We ran r2SCAN+rVV10 on a (11-20) slab of rhombohedral Ta2BP (space group R-3m, No. 166) (8.3 Å slab) and found that its γ_surf is 2.89 J/m^2.
When the point defect N_C in tetragonal LaB5C (space group P4mm, No. 99) (substituted fraction x = 1/4) is calculated with DFT-LDA, the mean density of states in a window of roughly ±0.4 eV centred on E_F is 0.248 states/eV per atom.
We ran PW91 on orthorhombic Au3NbSe2S2 (space group Cmm2, No. 35) and found that its electron effective mass is 0.22 m_e.
We ran DFT (PBEsol) on a (110) slab of zinc-blende ZnTe (10.9 Å slab) (remark: doubtful: it includes the strain energy of another functional's geometry) and found that its γ_surf is 0.41 J/m^2. Experimentally, it has a surface energy of 0.56 J/m² ((110) face, fracture energy, fracture experiments).
We ran RPBE on a (100) film of VO2 (thickness of about 9 Å, with substitution of the outermost O by S) and found that its net magnetization is 0.33 μB/atom.
We ran DFT (PBEsol) on a (110) slab of monoclinic SrZn2N2 (space group P2/m, No. 10) (5.1 Å slab) and found that its vacuum work function is 2.89 eV.
When KNaTaNbO6 (space group Pmmm) is calculated with r2SCAN meta-GGA, the electron effective mass is 0.42 m_e.
We ran DFT (PBEsol) on a (110) slab of chalcopyrite MgSiN2 (8.1 Å slab) and found that its E_vac − E_CBM is 2.82 eV.